Simulation summary

* Ti2SnN [P63/mmc]: r2SCAN+SOC (remark: doubtful: it includes the strain energy of another functional's geometry) formation energy -1.2 eV atom⁻¹
* Sc8C4S2TeSe [Imm2, #44]: LDA (remark: doubtful: it includes the strain energy of another functional's geometry) formation energy -1.3 eV atom⁻¹
* MgZn2SSe2 [P3m1]: PET-MAD-S 1.6 (machine-learned potential) formation energy -1.1 eV atom⁻¹
* SnAu5Y6 [Cmmm, #65]: PBEsol formation energy -0.8 eV atom⁻¹